alpha-quartz GeO2 (space group No. 152), +1.6% uniaxial strain along [1-100], other dimensions held by PBEsol => strain energy Es 0.599 meV/atom, uniaxial stress σ (positive in tension) 0.875 GPa
spinel Si3N4, +2.4% uniaxial strain along [001], other dimensions held by MS0 => strain energy Es 7.719 meV/atom, uniaxial stress σ (positive in tension) 12.67 GPa
ceria (CeO2), +1% biaxial strain in the (111) plane by r²SCAN => strain energy Es 1.638 meV/atom, direction-averaged in-plane stress σip (positive for tension) 2.282 GPa
Al1 Ga1 N4 Sc2 (space group No. 12), +1.2% biaxial strain in the (001) plane by r²SCAN => strain energy Es 3.353 meV/atom, direction-averaged in-plane stress σip (positive for tension) 4.282 GPa
Al1 Ba1 Cu2 (space group No. 166), +0.75% uniaxial strain along [0001] by PET-MAD-S 1.6 (machine-learned potential) => strain energy Es 0.217 meV/atom, uniaxial stress σ (positive in tension) 0.477 GPa
α-SnS (space group No. 62), +2% biaxial strain in the (100) plane, other dimensions held by LDA => strain energy Es 6.077 meV/atom, direction-averaged in-plane stress σip (positive for tension) 1.991 GPa
Rb1 S2 Y1 (space group No. 194), +2.25% biaxial strain in the (10-10) plane, other dimensions held by r²SCAN-L => strain energy Es 8.218 meV/atom, direction-averaged in-plane stress σip (positive for tension) 2.270 GPa
NbAs2 (space group C2/m), +0.5% biaxial strain in the (001) plane by PBEsol => strain energy Es 0.829 meV/atom, direction-averaged in-plane stress σip (positive for tension) 1.492 GPa
Ag1 Cu1 F6 (space group No. 148), +2.4% biaxial strain in the (11-20) plane by HSE06 (remark: doubtful: two programs disagree under PBEsol) => strain energy Es 4.638 meV/atom
C1 N2 O2 Y2 (space group No. 164), -3% biaxial strain in the (0001) plane by r²SCAN => strain energy Es 19.41 meV/atom, direction-averaged in-plane stress σip (positive for tension) -7.543 GPa
Al1 B1 N2 (space group No. 156), -0.5% biaxial strain in the (0001) plane by PBEsol => strain energy Es 0.751 meV/atom, direction-averaged in-plane stress σip (positive for tension) -2.836 GPa
palladinite (PdO), +3% uniaxial strain along [001] by LAK => strain energy Es 6.703 meV/atom, uniaxial stress σ (positive in tension) 5.661 GPa
Bi4 Cd1 Ga4 Te1 (space group No. 160), -1.5% biaxial strain in the (11-20) plane by PBEsol => strain energy Es 3.752 meV/atom, direction-averaged in-plane stress σip (positive for tension) -1.248 GPa
Ta2O5 (space group Pmmn), -3% uniaxial strain along [010] by PBEsol => strain energy Es 9.667 meV/atom, uniaxial stress σ (positive in tension) -7.401 GPa
Cu1 Zn2 (space group No. 129), -3.6% biaxial strain in the (001) plane, other dimensions held by PET-OMat-S (machine-learned potential) => strain energy Es 22.89 meV/atom, direction-averaged in-plane stress σip (positive for tension) -7.976 GPa
palmierite-type Ba3Nb2O8, -2% biaxial strain in the (10-10) plane by SevenNet-0 (machine-learned potential) => strain energy Es 5.884 meV/atom, direction-averaged in-plane stress σip (positive for tension) -2.635 GPa
Li1 Lu1 Ni1 Sn1 (space group No. 216), +2% biaxial strain in the (001) plane by PBEsol => strain energy Es 6.731 meV/atom, direction-averaged in-plane stress σip (positive for tension) 3.387 GPa
In1 N3 Sc2 (space group No. 71), +3% uniaxial strain along [100], other dimensions held by r²SCAN => strain energy Es 12.38 meV/atom, uniaxial stress σ (positive in tension) 11.22 GPa
anatase HfO2 (space group I41/amd), +2% uniaxial strain along [001] by BEEF-vdW => strain energy Es 2.259 meV/atom, uniaxial stress σ (positive in tension) 2.678 GPa
Al3 Co2 Ni1 (space group No. 12), -4.5% biaxial strain in the (001) plane, other dimensions held by PET-OMat-S (machine-learned potential) => strain energy Es 63.00 meV/atom, direction-averaged in-plane stress σip (positive for tension) -20.59 GPa
GeTe2 (space group Pbcn), +4.5% shear strain between [100] and [001] by HSE06 => strain energy Es 4.692 meV/atom, τ_shear 1.101 GPa
In2O3 (space group C2/m), +3% uniaxial strain along [100] by r²SCAN => strain energy Es 2.043 meV/atom, uniaxial stress σ (positive in tension) 0.957 GPa
GaAlAsSb (space group Pmm2), -1.6% biaxial strain in the (001) plane by SG4 => strain energy Es 4.062 meV/atom, direction-averaged in-plane stress σip (positive for tension) -1.571 GPa
dolomite-type BaB2SnO6, -1.5% biaxial strain in the (0001) plane, other dimensions held by PBEsol => strain energy Es 5.619 meV/atom, direction-averaged in-plane stress σip (positive for tension) -4.811 GPa
Si7C (space group Pmm2), -0.8% uniaxial strain along [100] by MEAM (force field) => strain energy Es 0.577 meV/atom, uniaxial stress σ (positive in tension) -1.308 GPa
monoclinic Cu2GeS3, +1.6% uniaxial strain along [001], other dimensions held by r²SCAN+D3(BJ) => strain energy Es 1.947 meV/atom, uniaxial stress σ (positive in tension) 2.143 GPa
Au1 Sn2 (space group No. 166), +1.5% shear strain between [11-20] and [0001] by PET-OMat-S (machine-learned potential) => strain energy Es 0.056 meV/atom, τ_shear 0.042 GPa
Mg1 Se3 Te1 Zn3 (space group No. 156), +1% biaxial strain in the (11-20) plane, other dimensions held by PBEsol => strain energy Es 1.943 meV/atom, direction-averaged in-plane stress σip (positive for tension) 1.236 GPa
laitakarite (Bi4Se3), +3% biaxial strain in the (0001) plane, other dimensions held by rVV10 => strain energy Es 16.75 meV/atom, direction-averaged in-plane stress σip (positive for tension) 2.660 GPa
YScAl2N4 (space group C2/m), +4.5% biaxial strain in the (001) plane, other dimensions held by PBEsol => strain energy Es 59.39 meV/atom, direction-averaged in-plane stress σip (positive for tension) 18.11 GPa
zincblende AlP (space group No. 216), -0.5% biaxial strain in the (110) plane by WC => strain energy Es 0.562 meV/atom, direction-averaged in-plane stress σip (positive for tension) -0.880 GPa
ordered Sn0.125Si0.875 (space group No. 115), +1% biaxial strain in the (001) plane by r²SCAN => strain energy Es 2.171 meV/atom, direction-averaged in-plane stress σip (positive for tension) 1.584 GPa